Simulation summary

FeSr$_3$O$_5$ [P4/mmm], transition: Curie | r²SCAN linear response, mean field | mean-field Curie temperature from linear-response theory 1037 K
Fe$_5$Hf [F$\bar{4}$3m], transition: Curie | PBE linear response, mean field | mean-field Curie temperature from linear-response theory 1539 K
Sr2CrRuO6 [R-3], transition: Curie | r²SCAN linear response, mean field | mean-field Curie temperature from linear-response theory 796 K
Al$_8$Fe$_4$Nb [I4/mmm], transition: Curie | PBE linear response, mean field | mean-field Curie temperature from linear-response theory 674 K